Mg$_4$CdO$_5$ (space group Immm) by DFT (PBE) => conduction-band effective mass 0.31 mₑ
thortveitite-type Mg$_2$As$_2$O$_7$ (space group C2/m) by HSE06+D3(BJ)-ATM => theoretical largest energy gap near the Fermi level 5.083 eV, theoretical E$_{LUMO}$ − E$_{HOMO}$ 5.083 eV
SnSi$_3$ (space group P3m1), neutral vacant silicon site (Va$_{Si}$) (next to 4 Si), 36-atom cell by HSE06 hybrid DFT => theoretical E$_{LUMO}$ − E$_{HOMO}$ 0.000 eV, largest atomic spin magnetic moment 0.000 μ_B
chalcopyrite CuGaSe2 (space group I-42d) by HSE06 hybrid DFT => theoretical minimum direct band gap 1.455 eV; vs experiment: band gap 1.68 eV (chalcopyrite, 300 K)
β-CeIr$_2$Si$_2$, neutral vacant silicon site (Va$_{Si}$) (4-fold site), 30-atom cell, from the pure elements by optB88-vdW (remark: doubtful: it includes the strain energy of another functional's geometry) => E$_{form}$ 1.30 eV
ZrPI (space group P3m1), freestanding sheet, 2 layers by AM05 => conduction-band effective mass 0.57 mₑ
SnSi$_4$C$_5$ (space group R3m) by HSEsol => theoretical largest energy gap near the Fermi level 1.836 eV, theoretical E$_{LUMO}$ − E$_{HOMO}$ 1.836 eV
GaAl$_4$AsSb$_4$ (space group P1), (010) face, 4.3 Å film by r2SCAN meta-GGA => ionization energy 5.42 eV
GeCr$_2$SiTe$_6$ (space group R3) by HSEsol => theoretical E$_{gap}$ 0.49 eV
ScBi2AlO6 (space group R-3), Pb substituting for Bi, 1 in 8 by DFT (PBEsol) => substitution energy E$_{sub}$ 1.20 eV
SnGe$_4$ (space group C2/m) by DFT (PBEsol) => density of electronic states g(E) within roughly 0.4 eV on either side of the Fermi level 0.068 states/eV per atom
ZrTaSnSe$_4$S$_2$, freestanding sheet by DFT-LDA (remark: doubtful: it includes the strain energy of another functional's geometry) => mixing energy relative to isostructural ZrTaSnS$_6$ and ZrTaSnSe$_6$ sheets -3.315 meV atom⁻¹
PdNiGeSi (space group Pmn2$_1$), (100) face, 5.2 Å film by DFT (PBE) (remark: doubtful: it includes the strain energy of another functional's geometry) => surface energy per unit area 1.45 J/m²
LiGaSe$_2$ (space group I$\bar{4}$2d), (110) face, 6.2 Å film by r2SCAN meta-GGA => ionization energy 6.14 eV
chalcopyrite MgSiAs$_2$, phosphorus-for-arsenic substitution (P$_{As}$), 1 in 16 by MACE-MPA-0 (machine-learned potential) => substitution energy E$_{sub}$ -0.22 eV
GeSc$_2$Se$_2$Te$_2$ (space group R3m) by rVV10 => density of electronic states g(E) within roughly 0.4 eV on either side of the Fermi level 0.234 states/eV per atom
Cd2Zn3O5 (space group R3m), Al substituting for Zn (site 1 of 3), 1 in 9 by DFT (PBE) => substitution energy E$_{sub}$ -3.32 eV
ZrNbCN (space group R3m), (11$\bar{2}$0) face, 6.4 Å film by DFT (PBEsol) => average nearest-neighbour interatomic distance 2.105 Å, slab thickness between the outermost nuclei 4.774 Å, shortest interatomic contact 2.031 Å
ScZr$_2$C$_3$ (space group I4/mmm), neutral vacant carbon site (Va$_{C}$) (next to 4 Sc and 2 Zr), 30-atom cell by DFT-LDA => density of electronic states g(E) within roughly 0.4 eV on either side of the Fermi level 0.295 states/eV per atom
Nb2AsP (space group Imm2), (010) surface, 5.1 Å film by DFT (PBE) => surface energy per unit area 2.49 J/m²
Si3C2Ge (space group I-4m2), (100) surface, 6.5 Å film by r2SCAN meta-GGA => density of electronic states g(E) within roughly 0.2 eV on either side of the Fermi level 0.180 states/eV per atom
hexagonal Pd$_2$Si, (10$\bar{1}$0) face, 5.6 Å film by revPBE => density of electronic states g(E) within roughly 0.2 eV on either side of the Fermi level 0.303 states/eV per atom
Sb4S3Te3, neutral S vacancy (3-fold site) in a sheet, 20-atom cell by HSE06@PBE => theoretical largest energy gap near the Fermi level 0.545 eV, theoretical E$_{LUMO}$ − E$_{HOMO}$ 0.545 eV
CdZn$_5$O$_6$ (space group Pmm2), neutral vacant oxygen site (Va$_{O}$) (site 1 of 4), 24-atom cell by DFT (PBE) => mean outward relaxation of the nearest neighbours around the defect -0.150 Å, maximum change in position of a host atom 0.441 Å
Co$_3$Ge$_2$ (space group P$\bar{6}$m2), (11$\bar{2}$0) face, 7.9 Å film by r2SCAN meta-GGA => net spin moment 0.80 Bohr magnetons per atom
MgZnF4 (space group Cmmm) by HSE06@PBE => theoretical minimum direct band gap 7.372 eV
Sn$_2$Mo$_2$S$_7$Se (space group P3m1), rhenium-for-molybdenum substitution (Re$_{Mo}$) (site 1 of 2), 16.7% Re by PBE+D3(BJ) => density of electronic states g(E) within roughly 0.4 eV on either side of the Fermi level 0.263 states/eV per atom
HfTe$_3$, neutral vacant hafnium site (Va$_{Hf}$) in a sheet, 32-atom cell, Hf-rich by DFT (PBE) (remark: doubtful: it includes the strain energy of another functional's geometry) => E$_{form}$ 3.76 eV
ScNi2 (space group Fd-3m), Ti substituting for Sc, 1 in 8 by SevenNet-0 (machine-learned potential) => substitution energy E$_{sub}$ 0.33 eV
Mn$_3$Sn (space group P6$_3$/mmc), (0001) face, 8.5 Å film by DFT (PBE) => net spin moment 1.58 Bohr magnetons per atom
In$_6$PAs$_3$Sb$_2$ (space group P3m1) by WC => density of electronic states g(E) within roughly 0.4 eV on either side of the Fermi level 0.503 states/eV per atom
In$_2$Ga$_2$AlP$_5$ (space group Cm) by DFT (PBEsol) => hole effective mass (harmonic mean over directions) 0.214 mₑ, Hill-averaged shear modulus G$_H$ 41.60 GPa, aggregate Young's modulus Y (VRH) 105.8 GPa, VRH Poisson's ratio 0.272, calculated Vickers hardness (empirical relation) 6.281 GPa